First-principles data

HfTaVC2 in C2
functional: DFT-LDA
remark: doubtful: it includes the strain energy of another functional's geometry
ΔE$_{mix}$ vs. Immm HfV$_{2}$C$_{2}$ and Immm HfTa$_{2}$C$_{2}$: 41.13 meV per atom